DFT results

tetragonal AgC2Rb (space group #131); SevenNet-0 (machine-learned potential); lowest optical-branch frequency at the BZ center (negative for an imaginary mode): 25.94 cm-1
Ti5Zn3 (space group Cmmm); PET-OMAD-S (machine-learned potential); lowest optical-branch frequency at the BZ center (negative for an imaginary mode): 78.66 cm-1
rhombohedral Bi3S4 (space group #166); rVV10; lowest optical-branch frequency at the BZ center (negative for an imaginary mode): 32.28 cm-1
orthorhombic BaBi2SrZn (space group #36); MACE-MPA-0 (machine-learned potential); lowest optical-branch frequency at the BZ center (negative for an imaginary mode): 39.06 cm-1
tetragonal AlCoMn (space group #107); DFT (PBEsol); lowest optical-branch frequency at the BZ center (negative for an imaginary mode): 237.5 cm-1
orthorhombic Cd3HgS3Se (space group #38); r2SCAN meta-GGA; lowest optical-branch frequency at the BZ center (negative for an imaginary mode): 25.32 cm-1
orthorhombic titanium orthosilicate (TiSiO4) (space group #65); rigid-ion Morse (force field); lowest optical-branch frequency at the BZ center (negative for an imaginary mode): 37.97 cm-1
monoclinic Fe2Nb3V3 (space group #12); PET-OMat-S (machine-learned potential); lowest optical-branch frequency at the BZ center (negative for an imaginary mode): 89.98 cm-1
trigonal HfLaNbO6 (space group #149); MACE-MPA-0 (machine-learned potential); lowest optical-branch frequency at the BZ center (negative for an imaginary mode): 52.31 cm-1
orthorhombic Co2CuO5Zn2 (space group #38); PET-OMat-S (machine-learned potential); lowest optical-branch frequency at the BZ center (negative for an imaginary mode): -265.5 cm-1
Ti3NbN2 (space group Imma); SevenNet-l3i5 (machine-learned potential); lowest optical-branch frequency at the BZ center (negative for an imaginary mode): -49.87 cm-1
BaZnCdGa2 (space group Imm2); PET-OMAD-S (machine-learned potential); lowest optical-branch frequency at the BZ center (negative for an imaginary mode): 64.61 cm-1
monoclinic Cs2MgSe3SiTe (space group #8); DFT (PBEsol); lowest optical-branch frequency at the BZ center (negative for an imaginary mode): 36.56 cm-1
LiSbO2 (space group P21/m); rev-vdW-DF2; lowest optical-branch frequency at the BZ center (negative for an imaginary mode): 108.1 cm-1
Heusler AlFe2V, under biaxial strain of -1% in the (001) plane; PET-OMat-S (machine-learned potential); lowest optical-branch frequency at the BZ center (negative for an imaginary mode): 238.1 cm-1
tetragonal mercury(I) fluoride (HgF) (space group #139), pressure: 0.5 GPa; r2SCAN+D3(BJ); lowest optical-branch frequency at the BZ center (negative for an imaginary mode): 43.66 cm-1
Zr4NiGa (space group P4/mcc); PET-OMat-S (machine-learned potential); lowest optical-branch frequency at the BZ center (negative for an imaginary mode): 87.45 cm-1
tetragonal AgO4SbZn (space group #82); SevenNet-0 (machine-learned potential); lowest optical-branch frequency at the BZ center (negative for an imaginary mode): 51.22 cm-1
TiW2Ga3 (space group Cmmm); MACE-MPA-0 (machine-learned potential); lowest optical-branch frequency at the BZ center (negative for an imaginary mode): 50.99 cm-1
tetragonal Ba4BiITe2 (space group #139); PET-MAD-S 1.6 (machine-learned potential); lowest optical-branch frequency at the BZ center (negative for an imaginary mode): 37.27 cm-1
triclinic C17H10FN3O2 (space group #2), pressure: 3 GPa; HSE06+D3(BJ) (remark: doubtful: the cell isn't fully relaxed); lowest optical-branch frequency at the BZ center (negative for an imaginary mode): 40.41 cm-1
rhombohedral AuBaCu2 (space group #166); PET-OMat-S (machine-learned potential); lowest optical-branch frequency at the BZ center (negative for an imaginary mode): 42.07 cm-1
La2HfRh4Ge3 (space group P-4m2); MACE-MPA-0 (machine-learned potential); lowest optical-branch frequency at the BZ center (negative for an imaginary mode): 46.68 cm-1
hexagonal Cl2HgKNO3 (space group #194); SevenNet-l3i5 (machine-learned potential); lowest optical-branch frequency at the BZ center (negative for an imaginary mode): -44.56 cm-1
tetragonal Ba3GeS4 (space group #123); PET-OMat-S (machine-learned potential); lowest optical-branch frequency at the BZ center (negative for an imaginary mode): -181.1 cm-1
monoclinic MnO3Sr2 (space group #15); PET-OMat-S (machine-learned potential) (remark: not the ground state); lowest optical-branch frequency at the BZ center (negative for an imaginary mode): 58.77 cm-1
Sn7S2Se2Te3 (space group R-3m); MACE-MPA-0 (machine-learned potential); lowest optical-branch frequency at the BZ center (negative for an imaginary mode): -49.95 cm-1
tetragonal Al2Cr5Ti (space group #115); PET-OMat-S (machine-learned potential); lowest optical-branch frequency at the BZ center (negative for an imaginary mode): 142.2 cm-1
monoclinic As3BaW (space group #12); PET-OMat-S (machine-learned potential); lowest optical-branch frequency at the BZ center (negative for an imaginary mode): 49.75 cm-1
tetragonal Al4As3N2Sb (space group #119); PET-MAD-S 1.6 (machine-learned potential); lowest optical-branch frequency at the BZ center (negative for an imaginary mode): -34.46 cm-1
hexagonal As2Ba3Sb (space group #189); DFT (PBEsol); lowest optical-branch frequency at the BZ center (negative for an imaginary mode): 45.91 cm-1
Na2TlPS4 (space group I-42m); SevenNet-l3i5 (machine-learned potential); lowest optical-branch frequency at the BZ center (negative for an imaginary mode): 27.56 cm-1